First-principles data

Calculations on Sr₄GaON₃ [Pbca] with DFT-r2SCAN yield a Ga-site V_zz of 21.6 ×10²¹ V/m², an EFG asymmetry parameter η at the Ga site of 0.18, a magnitude of the Ga quadrupole coupling constant of 89.2 MHz, a highest pure quadrupole resonance frequency of gallium of 44.9 MHz, an O-site V_zz of -2.11 ×10²¹ V/m² and an EFG asymmetry parameter η at the O site of 0.15. Calculations on Na₃PtRh₃O₈ [R3̄m] with DFT-r2SCAN yield a mean Bader basin volume V_Bader of Na of 7.8 Å³, a mean Bader basin volume V_Bader of Pt of 12.9 Å³, a mean Bader basin volume V_Bader of Rh of 12.6 Å³ and a mean Bader basin volume V_Bader of O of 12.3 Å³. Calculations on La₂Ni₁₆Cu [R3m] with DFT-r2SCAN yield a bulk resistivity times mean free path along the axis where the product is largest of 20.1 ×10⁻¹⁶ Ω m² and a transport spin polarization of 62 %. Calculations on CoBr₂·4H₂O [P2₁/c] with r2SCAN+U+rVV10 yield a C44 of 9.5 GPa, a C55 of 15.4 GPa, a C66 of 5.4 GPa, a C15 of 0.9 GPa, a C25 of 1.1 GPa and a C35 of 5.0 GPa. Calculations on C₄H₁₄Al₂N₂O₁₀P₂ [P2₁/c] with r2SCAN + spin-orbit coupling yield a VB spin splitting of 0.00 meV, an α (VB spin splitting) of 0.00 eV Å, a spin-splitting energy ΔE (CB) of 0.00 meV and a conduction band spin splitting parameter α_c of 0.00 eV Å. Calculations on Bi2O2S [P-3m1] with r2SCAN shifted to the HSE06 gap + spin-orbit coupling yield a refractive index extrapolated to infinite wavelength of 3.18, an ion-clamped dielectric constant of 10.1, a refractive index at a wavelength of 589 nm of 3.80, a long-wavelength birefringence of 0.048, a birefringence at 589 nm of 0.014 and a threshold energy for direct absorption of 1 per micrometer of 2.12 eV. With DFT-r2SCAN, we obtain for cobalt distannide [I4/mcm] a volume scaling exponent of the magnetic moment of 5.15 and a bulk modulus of 105 GPa. Calculations on VTe₄O₁₂ [P1] with DFT-r2SCAN yield a mean Bader basin volume V_Bader of V of 7.1 Å³, a mean Bader basin volume V_Bader of Te of 12.4 Å³ and a mean Bader basin volume V_Bader of O of 14.4 Å³. Calculations on Y₃Rh₇Ge₄ [C2/m] with DFT-r2SCAN yield an Y 4d electron count per atom (filled states) of 2.0, an occupied Y 4d band center relative to the Fermi level of -2.75 eV, a Rh 4d electron count per atom (filled states) of 8.4, an occupied Rh 4d band center relative to the Fermi level of -2.56 eV, a Ge 4s electron count per atom (filled states) of 1.3 and an occupied Ge 4s band center relative to the Fermi level of -9.48 eV. With DFT-r2SCAN, we obtain for La2MnNi3Sb4 [P-4m2] a formation energy of -0.7 eV per atom. With r2SCAN+rVV10, we obtain for RbCdNpTe3 [P21/m] an atomic volume of 38 Å^3/atom. With DFT-r2SCAN, we obtain for Y₅RuAu₄ [P4/mmm] an average Bader charge of Y of 1.69 e, an average Bader charge of Ru of -1.75 e and an average Bader charge of Au of -1.67 e. With DFT-r2SCAN, we obtain for V₆Ru₅Pt [Immm] a V 3d electron count per atom (filled states) of 3.8, an occupied V 3d band center relative to the Fermi level of -2.47 eV, a Ru 4d electron count per atom (filled states) of 7.3, an occupied Ru 4d band center relative to the Fermi level of -3.24 eV, a Pt 5d electron count per atom (filled states) of 8.8 and an occupied Pt 5d band center relative to the Fermi level of -4.55 eV. Calculations on La₆Mg₅In [Cmmm] with DFT-r2SCAN yield an unscreened plasma frequency of 2.53 eV, a root-mean-square Fermi velocity of 2.53 ×10⁵ m/s, a resistivity–mean free path product (ρλ) of 21.4 ×10⁻¹⁶ Ω m², a smallest principal plasma frequency of 2.23 eV, a ħω_p (max) of 2.74 eV and a product of resistivity and electron mean free path along the most favourable axis of 19.9 ×10⁻¹⁶ Ω m². Calculations on KSrReH₉ [Pnma] with DFT-r2SCAN yield a lightness (L*) of 47, a color coordinate a* of -2, a b* (CIELAB color) of 15 and a CIELAB chroma C* of 15. With DFT-r2SCAN, we obtain for Fe₅Co₂ [P1̄] a formation energy of -0.1 eV per atom. With DFT-r2SCAN, we obtain for Sc₃Mg₂Ni₃ [P6₃/mcm] an ε″ (interband, 3 eV) of 12 and an ε″ (interband, 5 eV) of 4.9. Calculations on MgV₈O₂₀ [Pm] with r2SCAN+U+rVV10 yield a computed bandgap of 0.0 eV. Calculations on Zn2Te3O8 [C2/c] with DFT-r2SCAN yield an average Bader charge of Zn of 1.41 e, an average Bader charge of Te of 2.37 e and an average Bader charge of O of -1.24 e. With DFT-r2SCAN, we obtain for CaCuAl2 [Cmcm] a Ca 3d partial density of states at the Fermi level per eV per Ca atom of 0.41, a Cu 3d partial density of states at the Fermi level per eV per Cu atom of 0.059 and an Al 3p partial density of states at the Fermi level per eV per Al atom of 0.34. With r2SCAN+rVV10, we obtain for MnTiTe4 [P-3m1] a local magnetic moment on Mn of 3.53 μ_B and a local magnetic moment on Ti of 0.09 μ_B. Calculations on La2MgPd4P3 [P-4m2] with DFT-r2SCAN yield a real part of the dielectric constant at a wavelength of 633 nm of 3.6 and an ε″(633 nm) of 14. Calculations on barium diuranate [I4₁/amd] with r2SCAN + spin-orbit coupling yield a VB spin splitting of 0.00 meV, an α (VB spin splitting) of 0.00 eV Å, a spin-splitting energy ΔE (CB) of 0.00 meV and a conduction band spin splitting parameter α_c of 0.00 eV Å. Calculations on YTiCo [P4/nmm] with DFT-r2SCAN yield a ratio of absorption cross-section to particle volume for a small sphere suspended in water at wavelengths of 400 to 700 nm of 12 μm²/μm³ and a ratio of absorption cross-section to particle volume for a small sphere suspended in water at wavelengths of 700 to 1350 nm of 5.1 μm²/μm³.